{"compound": "a-InGaZnO4 cooled at a rate of 3 × 10¹² K/s", "system": "O atom (bonded to 3 In and 1 Ga; 2.78 Å from the defect) at an O vacancy holding two H (charge +2; as one H on metal and a hydroxyl; the missing O was bonded to 3 Ga; nearest metals Ga at 1.6 Å, Ga at 2.1 Å, Ga at 2.7 Å, Ga at 2.9 Å and In at 3.4 Å)", "method": "r2SCAN", "remark": "not checked against measurements; a learned potential made the glass; includes a lasting rearrangement of the glass; without the cell's charged background, about 0.2 eV higher per unit of positive charge; with the core hole its sign may differ", "initial-state O 1s core-level shift (CLS) from the mean O binding energy in the defect-free film [eV]": 0.80, "initial-state chemical shift of the O 1s XPS binding energy from the same atom's defect-free value [eV]": -0.07}